formula  space group  theory  density of states within about 0.2 eV of the Fermi energy [states/eV per atom]
rhombohedral Ge4Si3C  R3m  LAK  0.048
rhombohedral Pt3Zn4  R-3m  OFR2  0.354